Simulation summary

formula  symmetry  method  imaginary part of the dielectric constant due to interband transitions at 3 eV  imaginary part of the dielectric constant due to interband transitions at 5 eV
Pd5 Sb2  C2/m  r2SCAN meta-GGA  9.5  6.0
Mg5 Y6 Zn1  Cmmm  r2SCAN meta-GGA  11  5.4